We ran r²SCAN on Ca3NAs (Pm-3m) (using the Ca3NP cell parameters) (remark: without LO-TO splitting) and found that its top optical phonon is 393 cm⁻¹.

We ran r²SCAN on V4TlMn3O12 (Im-3) and found that its net moment is 0.90 μB per atom.

We ran PBE on Li2AlInI6 (Fm-3m) (on the lattice of Li2ScInI6) and found that its calculated band gap is 1.06 eV.

When rock-salt LiH (biaxial ε∥ = +2%, (001) plane) is calculated with PBEsol, the energy relative to the unstrained cell is 1.831 meV/atom and the mean in-plane stress, positive in tension is 1.774 GPa.

We ran r2SCAN+D3(BJ) on CsPbIClBr (Pmmm) (strained +4.5% in shear between [010] and [100]) and found that its calculated smallest direct gap is 1.642 eV.

When In3Ga2As5 (I-4m2) (biaxial ε∥ = -1.5%, (100) plane) is calculated with optB88-vdW, the energy relative to the unstrained cell is 4.018 meV/atom and the mean in-plane stress, positive in tension is -1.611 GPa.

We ran PET-OMat-S (machine-learned potential) on B2Te5 (I4/m) and found that its bulk modulus is 27 GPa.

We ran TPSS on ZrPt3Si2Ge2 (Pm) and found that its density of states within about 0.2 eV of the Fermi level is 0.490 states/eV per atom.